Computed values

With rev-vdW-DF2, we obtain for ZnSnTe2 (space group P-6m2) a D_calc of 4.805 g/cc, an average distance from each atom to its closest neighbor of 2.768 Å, a unit-cell parameter a of 4.298 Å, a c-axis length of 18.98 Å and an average distance from the Te site to the atoms in its nearest-neighbour shell of 2.799 Å. Calculations on PrY (space group R-3m) with WC (remark: not the ground state) yield a calculated bandgap energy of 0.0 eV. With DFT (PBEsol), we obtain for β-quartz SiO₂ a conduction-band effective mass of 0.52 m_e. Measurements on SiO2 (amorphous) find an electron mass of 0.5 m_e (film, tunnelling effective mass, thermally grown thin oxide, Fowler-Nordheim tunnelling). Calculations on TaCr₃Si₄ (space group R3, no. 146) with MACE-MPA-0 (machine-learned potential) yield an elastic stiffness coefficient c44 of 88.44 GPa, a VRH Poisson's ratio of 0.297, a speed of sound (longitudinal, polycrystalline) of 6.588 km/s, a S-wave velocity of the polycrystalline material of 3.539 km/s and a Debye temperature (elastic) of 494.2 K. With PW91, we obtain for Hg₂Mg₂SeSTe₂ (space group Pmm2, no. 25) a harmonic mean of the directional hole effective masses of 0.177 m_e. With r2SCAN meta-GGA, we obtain for C15 ZrZn₂ (space group Fd3̄m, no. 227) a density of states N(E) averaged over approximately EF ± 0.2 eV of 1.190 states/eV per atom. With DFT (PBE), we obtain for ordered Ga₀.₇₅Al₀.₂₅N (space group P3m1, no. 156) (uniaxially strained by -0.75% along [0001]) a V/N of 11 A^3/atom. With PET-OMAD-S (machine-learned potential), we obtain for Mg₅ZnO₆ (space group C2/m, no. 12) (under biaxial strain of +2.4% in the (001) plane, other dimensions fixed) a strain energy of 11.97 meV per atom and an average in-plane stress (tensile positive) of 7.798 GPa. With DFT (PBEsol), we obtain for Mg₃CTe (space group Pm3̄m, no. 221) ((001) biaxial strain, ε = -2.4%) a D_calc of 4.109 g/cc, an average distance from each atom to its closest neighbor of 2.375 Å, a minimum distance from Mg to its nearest neighbors of 2.176 Å, a first-shell Mg bond distance (max.) of 2.267 Å and a relative change in the (001) interplanar spacing of 1.656 %. Calculations on Ta₂Mo (space group P3̄m1, no. 164) with PET-OMAD-S (machine-learned potential) yield a formation enthalpy of -0.1 eV/atom. Calculations on BaSrHf₂O₆ (space group P4/mmm, no. 123) (3 GPa) with WC yield a calculated minimum vertical band gap of 3.819 eV. With HSE06 hybrid DFT, we obtain for Y₃NiAlS₇ (space group P6₃, no. 173) (AFM, alternating (0001) planes) a calculated minimum vertical band gap of 2.782 eV and a largest atomic spin magnetic moment of 1.463 μ_B. Calculations on CoNiGeSi (space group P2₁, no. 4) (uniaxially strained by -2.4% along [100]) with PET-OMat-S (machine-learned potential) yield a strain energy of 3.869 meV per atom and a uniaxial tensile stress (negative in compression) of -4.471 GPa. Calculations on MnFe₂Pd₃ (space group P2/m, no. 10) with PET-OMat-S (machine-learned potential) yield a lowest optical phonon frequency at Γ (imaginary shown as negative) of 56.88 cm-1. With DFT (PBE), we obtain for ScN (space group P6₃mc, no. 186) (lattice fixed to that of InN) an elastic stiffness coefficient c33 of 119.5 GPa, an elastic stiffness coefficient c44 of 57.23 GPa, a VRH Poisson's ratio of 0.257, a speed of sound (longitudinal, polycrystalline) of 7.201 km/s, a S-wave velocity of the polycrystalline material of 4.117 km/s and a Debye temperature (elastic) of 539.4 K. Experimentally, unstrained ScN (Fm-3m) has a Debye temperature of 721 K. With SevenNet-0+D3(BJ) (machine-learned potential), we obtain for ordered Hf₀.₅Zr₀.₅O₂ (space group P4̄m2, no. 115) (remark: without LO-TO splitting) an ω_max(Γ) of 640 cm-1. Calculations on CaCdAsI (space group P6̄m2, no. 187) with MACE-MPA-0 (machine-learned potential) yield a formation enthalpy of -0.7 eV/atom. With HSE06@PBE, we obtain for a sheet of HfSSe (+2.4% biaxial strain in its plane) (remark: doubtful) a conduction band minimum below the vacuum level of 4.5 eV. With HSEsol, we obtain for a sheet of Hf2ZrS6 (-0.75% biaxial strain in its plane) a calculated bandgap energy of 1.8 eV. With DFT (PBE), we obtain for ordered Ba₀.₇₅Sr₀.₂₅Si₂ (space group Cmmm, no. 65) (under biaxial strain of +1.6% in the (001) plane, other dimensions fixed) a density of states N(E) averaged over approximately EF ± 0.4 eV of 0.486 states/eV per atom. With r2SCAN meta-GGA, we obtain for BiScO₃ (space group R3c, no. 161) a D_calc of 7.261 g/cc, a unit-cell parameter a of 5.759 Å, a c-axis length of 14.42 Å and an average distance from the Sc site to its 6 nearest neighbors of 2.129 Å. With MACE-MPA-0 (machine-learned potential), we obtain for ordered TiGe₀.₅Si₁.₅ (space group C222, no. 21) (shear strain of +1.8% between the [010] and [001] directions) a strain energy of 0.962 meV per atom and a τ of 1.165 GPa. With DFT (PBEsol), we obtain for MgZnH₂F₂ (space group Cmmm, no. 65) a lowest optical phonon frequency at Γ (imaginary shown as negative) of -558.2 cm-1. With DFT (PBEsol), we obtain for ordered Si₂.₅Sn₀.₅C₂ (space group R3m, no. 160) (15 GPa) a V/N of 11 A^3/atom.